Q: What does DFT-PBE give for w-boron nitride (remark: doubtful: it includes the strain energy of another functional's geometry)?
A: The energy relative to the P63/mmc structure is 75.13 meV/atom.